| compound | system | method | electric dipole moment [D] |
|---|---|---|---|
| gaseous BiO | name: bismuth monoxide | ωB97M-V without VV10//ωB97X-D3(BJ) | 4.27 |